DFT results

Within r2SCAN+rVV10, ScTlS2 (P6_3/mmc) is found to have a ΔEf of -1.61 eV per atom.

YNiSi (Pnma) was studied in a learned potential, quasi-harmonic to first order, on a structure that the potential relaxed and DFT didn't, where its axial thermal expansivity (1/c)(dc/dT) at 300 K from an ML potential equals 10.3 ppm/°C.

Within DFT (PBEsol), InTbLi2 (Fm-3m) (temperature: 300) is found to have a Seebeck coefficient at zero doping and T = 300 K supported by both carrier scattering models of -14 μV K⁻¹.

Within r2SCAN meta-GGA, ZnThPN (P4/nmm) is found to have a calculated density of 7.88 g cm⁻³, an energy relative to the most stable decomposition products of 31 meV atom⁻¹ and an atomization energy per atom of 5.22 eV per atom.

HgCs3H4F (I4/mcm) was studied in r2SCAN+rVV10, where its calculated density equals 5.06 g cm⁻³, its energy relative to the most stable decomposition products equals -6 meV atom⁻¹ and its atomization energy per atom equals 2.31 eV per atom.

Within r2SCAN meta-GGA, Sn7Mg12Ca2 (P-6) is found to have a calculated density of 3.82 g cm⁻³, an atomization energy per atom of 2.60 eV per atom and a Fermi-level density of states of 0.181 per eV per atom.

HgIn2O4 (Fd-3m) was studied in r2SCAN meta-GGA, where its electronic part of the relative permittivity (εel) equals 5.58, its lowest optical phonon frequency at Γ equals 76 1/cm, its highest zone-centre phonon wavenumber with the longitudinal-optical (LO) correction equals 585 1/cm and its mean polar phonon frequency equals 118 1/cm.

Ba2La3P3H4 (I4/mmm) was studied in r2SCAN meta-GGA, where its net magnetic moment μ equals 0.00 Bohr magnetons per atom.